Task: estimate the PET-OMAD-S (machine-learned potential) result for AuAgLi₈Br₆ (#71).
Answer: modulus of rigidity (Hill average) 16.28 GPa, Hill Young's modulus EH 40.66 GPa, Poisson's ratio (Hill) 0.249, longitudinal acoustic velocity (polycrystalline average) 3.320 km s⁻¹, polycrystalline transverse sound velocity 1.920 km s⁻¹ and elastic Debye temperature θD 234.8 K

Task: estimate the PET-OMat-S (machine-learned potential) result for Rh5Ni (P4/mmm).
Answer: modulus of rigidity (Hill average) 128.2 GPa, Hill Young's modulus EH 325.4 GPa, c11 420.0 GPa, c12 119.7 GPa, c13 175.3 GPa and c33 333.2 GPa

Task: estimate the rev-vdW-DF2 result for AsOF (#4) (starting from the P1 structure).
Answer: modulus of rigidity (Hill average) 10.15 GPa, Hill Young's modulus EH 24.85 GPa, relative energy E_rel (reference: P21 structure) -0.01 meV per atom and Poisson's ratio (Hill) 0.224

Task: estimate the MACE-MPA-0 (machine-learned potential) result for PbAl₅Ni₆ (#65).
Answer: modulus of rigidity (Hill average) 39.23 GPa, Hill Young's modulus EH 107.8 GPa, Poisson's ratio (Hill) 0.374, longitudinal acoustic velocity (polycrystalline average) 5.129 km s⁻¹, polycrystalline transverse sound velocity 2.303 km s⁻¹ and elastic Debye temperature θD 329.0 K

Q: What does MACE-MPA-0 (machine-learned potential) give for InAu₂ (#12)?
A: The modulus of rigidity (Hill average) is 11.48 GPa, the Hill Young's modulus EH is 32.91 GPa, the Poisson's ratio (Hill) is 0.434, the longitudinal acoustic velocity (polycrystalline average) is 2.641 km s⁻¹, the polycrystalline transverse sound velocity is 0.903 km s⁻¹ and the elastic Debye temperature θD is 112.6 K.

Task: estimate the PET-OMat-S (machine-learned potential) result for GaAlSSe₂ (#1).
Answer: modulus of rigidity (Hill average) 18.94 GPa, Hill Young's modulus EH 46.02 GPa, highest Gamma-point phonon wavenumber of the calculated cell 467.1 cm⁻¹, configurational energy (Pmm2 ordering taken as zero) 0.826 meV per atom, Poisson's ratio (Hill) 0.215 and longitudinal acoustic velocity (polycrystalline average) 3.948 km s⁻¹

Task: estimate the PET-MAD-S 1.6 (machine-learned potential) result for Cd₂NF (#227).
Answer: modulus of rigidity (Hill average) 27.99 GPa, Hill Young's modulus EH 76.81 GPa, c11 119.5 GPa, c12 90.41 GPa, c44 43.27 GPa and Poisson's ratio (Hill) 0.372

Task: estimate the EAM (force field) result for TiFe5Co3 (Imm2).
Answer: modulus of rigidity (Hill average) 69.43 GPa, Hill Young's modulus EH 183.9 GPa, Poisson's ratio (Hill) 0.324, longitudinal acoustic velocity (polycrystalline average) 5.852 km s⁻¹, polycrystalline transverse sound velocity 2.986 km s⁻¹ and elastic Debye temperature θD 435.8 K

Q: What does WC give for Ga₄As₃Bi (#215)?
A: The modulus of rigidity (Hill average) is 32.40 GPa, the Hill Young's modulus EH is 81.84 GPa, the c11 is 88.46 GPa, the c12 is 42.05 GPa, the c44 is 40.53 GPa and the Poisson's ratio (Hill) is 0.263.

Q: What does SevenNet-0 (machine-learned potential) give for Au₆PtCoMn (#8)?
A: The modulus of rigidity (Hill average) is 19.69 GPa, the Hill Young's modulus EH is 56.53 GPa, the Poisson's ratio (Hill) is 0.436, the longitudinal acoustic velocity (polycrystalline average) is 3.245 km s⁻¹, the polycrystalline transverse sound velocity is 1.095 km s⁻¹ and the elastic Debye temperature θD is 144.9 K.

Task: estimate the SevenNet-l3i5 (machine-learned potential) result for YGeTaO₆ (#149).
Answer: modulus of rigidity (Hill average) 67.83 GPa, Hill Young's modulus EH 177.2 GPa, c11 287.4 GPa, c12 131.8 GPa, c13 100.5 GPa and c33 181.8 GPa

Q: What does r2SCAN give for AuLa₃O₆ (#10)?
A: The modulus of rigidity (Hill average) is 39.93 GPa, the Hill Young's modulus EH is 108.1 GPa, the Poisson's ratio (Hill) is 0.354, the longitudinal acoustic velocity (polycrystalline average) is 4.819 km s⁻¹ and the polycrystalline transverse sound velocity is 2.292 km s⁻¹.

Q: What does PET-OMat-S (machine-learned potential) give for Al2CS (P-4m2)?
A: The modulus of rigidity (Hill average) is 67.00 GPa, the Hill Young's modulus EH is 167.5 GPa, the c11 is 239.9 GPa, the c12 is 20.93 GPa, the c13 is 75.02 GPa and the c33 is 183.0 GPa.

Task: estimate the PET-MAD-S 1.6 (machine-learned potential) result for InAl₅P₂Bi₄ (#8).
Answer: modulus of rigidity (Hill average) 26.14 GPa, Hill Young's modulus EH 66.95 GPa, Poisson's ratio (Hill) 0.281, longitudinal acoustic velocity (polycrystalline average) 3.945 km s⁻¹, polycrystalline transverse sound velocity 2.178 km s⁻¹ and elastic Debye temperature θD 235.7 K

Task: estimate the PET-OMat-S (machine-learned potential) result for MgK₂Cl₂Br₂ (#139).
Answer: modulus of rigidity (Hill average) 9.59 GPa, Hill Young's modulus EH 24.75 GPa, c11 39.33 GPa, c12 11.47 GPa, c13 11.07 GPa and c33 32.40 GPa

Task: estimate the PBEsol result for SrSbO₃ (#12).
Answer: modulus of rigidity (Hill average) 48.24 GPa, Hill Young's modulus EH 129.5 GPa, 50th-percentile optical transition energy 5.035 eV, Poisson's ratio (Hill) 0.342 and longitudinal acoustic velocity (polycrystalline average) 5.794 km s⁻¹

Task: estimate the PET-OMat-S (machine-learned potential) result for CoV₇ (#229).
Answer: modulus of rigidity (Hill average) 34.66 GPa, Hill Young's modulus EH 97.88 GPa, c11 302.9 GPa, c12 126.9 GPa, c44 16.38 GPa and Poisson's ratio (Hill) 0.412

Task: estimate the PET-MAD-S 1.6 (machine-learned potential) result for Ru₂ScAs₂ (#139).
Answer: modulus of rigidity (Hill average) 52.60 GPa, Hill Young's modulus EH 140.7 GPa, c11 227.1 GPa, c12 106.0 GPa, c13 99.38 GPa and c33 233.5 GPa

Q: What does PBEsol give for Ge₃SeTe₂ (#156)?
A: The modulus of rigidity (Hill average) is 32.77 GPa, the Hill Young's modulus EH is 79.30 GPa, the c11 is 110.7 GPa, the c12 is 21.54 GPa and the c13 is 27.35 GPa.

Q: What does PET-OMat-S (machine-learned potential) give for Sc2MnCo3 (Cmmm)?
A: The modulus of rigidity (Hill average) is 59.87 GPa, the Hill Young's modulus EH is 154.5 GPa, the Poisson's ratio (Hill) is 0.290, the longitudinal acoustic velocity (polycrystalline average) is 5.637 km s⁻¹, the polycrystalline transverse sound velocity is 3.066 km s⁻¹ and the elastic Debye temperature θD is 422.8 K.

Task: estimate the MACE-MPA-0 (machine-learned potential) result for AlCo₂YCa (#44).
Answer: modulus of rigidity (Hill average) 37.29 GPa, Hill Young's modulus EH 95.73 GPa, Poisson's ratio (Hill) 0.284, longitudinal acoustic velocity (polycrystalline average) 5.067 km s⁻¹, polycrystalline transverse sound velocity 2.785 km s⁻¹ and elastic Debye temperature θD 346.9 K

Task: estimate the MACE-MPA-0 (machine-learned potential) result for Zn₃Ir₅ (#65).
Answer: modulus of rigidity (Hill average) 78.86 GPa, Hill Young's modulus EH 212.2 GPa, Poisson's ratio (Hill) 0.345, longitudinal acoustic velocity (polycrystalline average) 4.456 km s⁻¹, polycrystalline transverse sound velocity 2.166 km s⁻¹ and elastic Debye temperature θD 298.6 K

Q: What does PET-OMat-S (machine-learned potential) give for GaRu₃ (#225)?
A: The modulus of rigidity (Hill average) is 56.46 GPa, the Hill Young's modulus EH is 156.7 GPa, the c11 is 260.0 GPa, the c12 is 217.9 GPa, the c44 is 106.6 GPa and the Poisson's ratio (Hill) is 0.387.

Task: estimate the PET-OMat-S (machine-learned potential) result for Sn₄PbTe₅ (#12).
Answer: modulus of rigidity (Hill average) 20.11 GPa, Hill Young's modulus EH 51.23 GPa, Poisson's ratio (Hill) 0.274, longitudinal acoustic velocity (polycrystalline average) 3.136 km s⁻¹, polycrystalline transverse sound velocity 1.750 km s⁻¹ and elastic Debye temperature θD 180.2 K